Q: What does r²SCAN+rVV10 give for aniline adsorbed on pristine Cu(100) (1.01 nm² supercell)?
A: The shortest adsorbate–surface C–Cu distance (C of the adsorbate, Cu of the surface) is 2.20 Å, the shortest adsorbate–surface N–Cu distance (N of the adsorbate, Cu of the surface) is 2.22 Å and the net Bader charge of the adsorbed molecule is -0.14 e.